HSE06 predicts that the Oᵢ–Al(Ga) pair in monoclinic Ga₂O₃ (charge +1, spin 1/2, on the Ga site with 6 O at a mean 2.00 Å, about C1 symmetry, nucleus: Ga with 6 O at 1.91 to 2.09 Å, 2.91 Å from the atom with the most spin) (remark: the isotropic part lacks core polarization) has a smallest-magnitude principal value of the ⁶⁹Ga hyperfine tensor of -19.6 MHz, a ⁶⁹Ga principal hyperfine coupling constant (second largest in magnitude) of -19.8 MHz and a ⁶⁹Ga principal hyperfine coupling constant (largest in magnitude) of -20.0 MHz.
HSE06 predicts that the V(N)–P(N) pair in α-GaN (charge 0, spin 1/2, about Cs symmetry, nucleus: Ga with 3 N at 1.96 to 1.97 Å and 1 Ga at 2.65 Å, 3.2 Å from the atom with the most spin) (remark: the isotropic part lacks core polarization) has a smallest-magnitude principal value of the ⁶⁹Ga hyperfine tensor of 473 MHz, a ⁶⁹Ga principal hyperfine coupling constant (second largest in magnitude) of 476 MHz and a ⁶⁹Ga principal hyperfine coupling constant (largest in magnitude) of 558 MHz.
HSE06 gives the V(O)–V(Ga) pair in InGaZnO₄ [P2/m] (Ga and Zn ordered in rows, charge 0, spin 1/2, on the O site with 2 Ga and 2 Zn at a mean 1.99 Å, about C1 symmetry, nucleus: Ga with 5 O at 1.87 to 2.17 Å, 1.88 Å from the atom with the most spin) (remark: the isotropic part lacks core polarization) a smallest-magnitude principal value of the ⁶⁹Ga hyperfine tensor of -94.6 MHz, a ⁶⁹Ga principal hyperfine coupling constant (second largest in magnitude) of -95.8 MHz and a ⁶⁹Ga principal hyperfine coupling constant (largest in magnitude) of -97.6 MHz.
HSE06 gives V(As) in zinc-blende GaAs (charge +2, spin 1/2, about C3v symmetry, nucleus: Ga with 3 As at 2.41 to 2.42 Å, with the most spin, mean of 3 alike) (remark: this charge is never the stable one; the isotropic part lacks core polarization) a smallest-magnitude principal value of the ⁶⁹Ga hyperfine tensor of 71.7 MHz, a ⁶⁹Ga principal hyperfine coupling constant (second largest in magnitude) of 72.0 MHz and a ⁶⁹Ga principal hyperfine coupling constant (largest in magnitude) of 167 MHz.